Formula; Method; Remark; Result
dissociation of adsorbed CH₃C(CH₂)OH into adsorbed CH₃C(CH)OH and adsorbed H on the Ru/Si-terminated (110) surface of CsCl-type RuSi; harmonic transition-state theory on RPBE//rev-vdW-DF2; -; "log10(k_1/s⁻¹), forward step, T = 200 °C 0.8; log10(k_1/s⁻¹), forward step, T = 300 °C 2.8; log10(k_1/s⁻¹), forward step, T = 400 °C 4.2; 300 °C reverse rate constant per site at unit coverages, log10(k/s⁻¹) 7.2; log10 of the reaction probability per gas-surface collision at 300 °C -14.7"
Rh(211) surface reaction step RhCl(CO)₂(s) + BH₂(s) → Rh(CO)₂(s) + BH₂Cl(s), with (s) denoting an adsorbed surface species; harmonic transition-state theory on optB88-vdW//rev-vdW-DF2; the same calculation in rev-vdW-DF2 missed its lab check on barriers; "log10 of the forward reaction rate per site in s⁻¹ at unit coverages and 200 °C 3.5; log10 of the forward reaction rate per site in s⁻¹ at unit coverages and 300 °C 5.1; log10 of the forward reaction rate per site in s⁻¹ at unit coverages and 400 °C 6.2; 300 °C reverse rate constant per site at unit coverages, log10(k/s⁻¹) 7.9"
reaction Ir(C2H4)2(Cp)* → Ir(C2H4)(Cp)* + C2H4* on Ir(111); harmonic transition-state theory on optB88-vdW//rev-vdW-DF2; "the same calculation in rev-vdW-DF2 missed its lab check on barriers; only an estimate, as no saddle converged"; "log10(k_1/s⁻¹), forward step, T = 200 °C 3.5; log10(k_1/s⁻¹), forward step, T = 300 °C 5.6; log10(k_1/s⁻¹), forward step, T = 400 °C 7.1; 300 °C reverse rate constant per site at unit coverages, log10(k/s⁻¹) -15.7; log10 of the reaction probability per gas-surface collision at 300 °C -3.3"
CH₃C(CH₂)OH* → CH₂C(CH₂)OH* + H* on Cu(111); harmonic transition-state theory on optB88-vdW//rev-vdW-DF2; the same calculation in rev-vdW-DF2 missed its lab check on barriers; "log10(k_1/s⁻¹), forward step, T = 200 °C 0.7; log10(k_1/s⁻¹), forward step, T = 300 °C 2.7; log10(k_1/s⁻¹), forward step, T = 400 °C 4.2; 300 °C reverse rate constant per site at unit coverages, log10(k/s⁻¹) 7.0; log10 of the reaction probability per gas-surface collision at 300 °C -8.0"